Within r2SCAN+rVV10, polar orthorhombic (Pca21) ZrO2 (clamped to the polar phase's (001) plane at -1% biaxial strain, in its own lowest orientation) is found to have a mean Zr charge state from Bader partitioning, positive for electron loss of 2.69 e and a mean O charge state from Bader partitioning, positive for electron loss of -1.34 e.
O-deficient orthorhombic Pca2_1 ZrO$_2$ with uncompensated vacancies on 3.12% of the O sites ((001) film, ε$_{biaxial}$ = +2%, Zr$_{32}$O$_{62}$ per cell) was studied in r2SCAN+rVV10, where its mean Zr charge state from Bader partitioning, positive for electron loss equals 2.61 e and its mean O charge state from Bader partitioning, positive for electron loss equals -1.35 e.